the reaction [WO₃(OH)]⁻ + C₄H₆O₆ ⇌ [WO₂(C₄H₄O₆)(OH)]⁻ + H₂O in aqueous solution (ligand, in any protonation state: L-tartrate) was studied in PBE0-D3(BJ)/SMD//B3LYP-D4 with no outer waters (remark: not checked against measurements, and ωB97M-V/SMD's mean absolute error on binding constants is 8.1 log units), where its log10 of the equilibrium constant at 25 °C equals 5.7.
the aqueous equilibrium [Sn(OH)4(H2O)2] + C5H8O2 ⇌ [Sn(C5H7O2)(OH)3(H2O)] + 2 H2O (ligand, in any protonation state: acetylacetonate) was studied in ωB97M-V/SMD//B3LYP-D4 with no outer waters (remark: not checked against measurements, and ωB97M-V/SMD's mean absolute error on binding constants is 8.1 log units), where its log10 of the equilibrium constant at 25 °C equals 4.8 and its standard Gibbs energy of reaction at 25 °C equals -27.7 kJ/mol.
the aqueous equilibrium [MoO3(OH)]⁻ + C6H6O2 ⇌ [MoO2(C6H4O2)(OH)(H2O)]⁻ (ligand, in any protonation state: catecholate) was studied in PBE0-D3(BJ)/SMD//B3LYP-D4 with no outer waters (remark: not checked against measurements, and ωB97M-V/SMD's mean absolute error on binding constants is 8.1 log units), where its log10 of the equilibrium constant at 25 °C equals -1.0.
the reaction [VOF₃(OH)(H₂O)]⁻ + HF ⇌ [VOF₄(H₂O)]⁻ + H₂O in aqueous solution was studied in ωB97M-V/SMD//B3LYP-D4 with 12 explicit outer waters plus a DLPNO-CCSD(T) correction found without them (remark: not checked against measurements, and ωB97M-V/SMD's mean absolute error on binding constants is 1.8 log units), where its log10 of the equilibrium constant at 25 °C equals 3.4.
the reaction [AsO₂(HO₂)(OH)]⁻ + H₂O₂ ⇌ [AsO₂(HO₂)₂]⁻ + H₂O in aqueous solution (ligand, in any protonation state: peroxide) was studied in DLPNO-CCSD(T)/CBS//B3LYP-D4 plus ωB97M-V/SMD solvation with no outer waters (remark: not checked against measurements, and ωB97M-V/SMD's mean absolute error on binding constants is 8.1 log units), where its log10 of the equilibrium constant at 25 °C equals -3.0.
Within PBE0-D3(BJ)/SMD//B3LYP-D4 with 12 explicit outer waters, the aqueous equilibrium [Zr(OH)2(H2O)6]²⁺ + NO3⁻ + H⁺ ⇌ [Zr(NO3)(OH)(H2O)5]²⁺ + 2 H2O (ligand, in any protonation state: nitrate) (remark: not checked against measurements, and ωB97M-V/SMD's mean absolute error on binding constants is 1.8 log units) is found to have a log10 of the equilibrium constant at 25 °C of 3.9.
Within PBE0-D3(BJ)/SMD//B3LYP-D4 with no outer waters, the reaction [CrO₃(OH)]⁻ + HF ⇌ [CrO₃F]⁻ + H₂O in aqueous solution (remark: not checked against measurements, and ωB97M-V/SMD's mean absolute error on binding constants is 8.1 log units) is found to have a log10 of the equilibrium constant at 25 °C of 5.1.
the reaction [Ti(OH)₄(H₂O)₂] + CH₄N₂O ⇌ [TiO(CH₄N₂O)(OH)₂(H₂O)₂] + H₂O in aqueous solution (ligand, in any protonation state: urea) was studied in r2SCAN-D4/SMD//B3LYP-D4 with 12 explicit outer waters (remark: not checked against measurements, and ωB97M-V/SMD's mean absolute error on binding constants is 1.8 log units), where its log10 of the equilibrium constant at 25 °C equals 2.3.
Within ωB97M-V/SMD//B3LYP-D4 with 12 explicit outer waters, the complexation reaction [VO(OH)₃] + C₂H₂O₄ → [VO(C₂O₄)(OH)(H₂O)₂] in water (ligand, in any protonation state: oxalate) (remark: not checked against measurements, and ωB97M-V/SMD's mean absolute error on binding constants is 1.8 log units) is found to have a log10 of the equilibrium constant at 25 °C of 4.2 and a standard Gibbs energy of reaction at 25 °C of -23.8 kJ/mol.
the reaction [Ti(OH)₄(H₂O)₂] + C₃H₇NO₂ ⇌ [Ti(C₃H₆NO₂)(OH)₃(H₂O)] + 2 H₂O in aqueous solution (ligand, in any protonation state: β-alaninate) was studied in LC-ωPBE-D3(BJ)/SMD//B3LYP-D4 with no outer waters (remark: not checked against measurements, and ωB97M-V/SMD's mean absolute error on binding constants is 8.1 log units), where its log10 of the equilibrium constant at 25 °C equals 6.1.
the reaction [Zr(C₂O₄)(OH)₂(H₂O)₃] + C₂H₂O₄ ⇌ [Zr(C₂O₄)₂(H₂O)₄] + H₂O in aqueous solution (ligand, in any protonation state: oxalate) was studied in r2SCAN-D4/SMD//B3LYP-D4 with no outer waters (remark: not checked against measurements, and ωB97M-V/SMD's mean absolute error on binding constants is 8.1 log units), where its log10 of the equilibrium constant at 25 °C equals 9.9.
the reaction of [CrO₃(OH)]⁻ with Cl⁻ and H⁺ in water to give [CrO₃Cl]⁻ and H₂O was studied in DLPNO-CCSD(T)/CBS//B3LYP-D4 plus ωB97M-V/SMD solvation with no outer waters and a literature proton hydration energy (remark: not checked against measurements, and ωB97M-V/SMD's mean absolute error on binding constants is 8.1 log units; a large T1 diagnostic), where its log10 of the equilibrium constant at 25 °C equals 12.3.
the aqueous equilibrium [Ge(OH)6]²⁻ + H4SiO4 ⇌ [Ge(H2SiO4)(OH)4]²⁻ + 2 H2O (ligand, in any protonation state: silicate) was studied in ωB97M-V/C-PCM//B3LYP-D4 with no outer waters (remark: not checked against measurements, and ωB97M-V/SMD's mean absolute error on binding constants is 8.1 log units), where its log10 of the equilibrium constant at 25 °C equals 9.4.
Within PBE0-D3(BJ)/SMD//B3LYP-D4 with 12 explicit outer waters, the aqueous equilibrium [MoO2F3(OH)]²⁻ + HF ⇌ [MoO2F4]²⁻ + H2O (remark: not checked against measurements, and ωB97M-V/SMD's mean absolute error on binding constants is 1.8 log units) is found to have a log10 of the equilibrium constant at 25 °C of 2.5.
the aqueous equilibrium [Sn(OH)6]²⁻ + HF ⇌ [SnF(OH)5]²⁻ + H2O was studied in PBE0-D3(BJ)/SMD//B3LYP-D4 with no outer waters (remark: not checked against measurements, and ωB97M-V/SMD's mean absolute error on binding constants is 8.1 log units), where its log10 of the equilibrium constant at 25 °C equals 11.1.
Within PBE0-D3(BJ)/SMD//B3LYP-D4 with 12 explicit outer waters, the aqueous equilibrium [Ge(OH)4] + H2O2 ⇌ [Ge(HO2)(OH)3(H2O)] (ligand, in any protonation state: peroxide) (remark: not checked against measurements, and ωB97M-V/SMD's mean absolute error on binding constants is 1.8 log units) is found to have a log10 of the equilibrium constant at 25 °C of -3.4.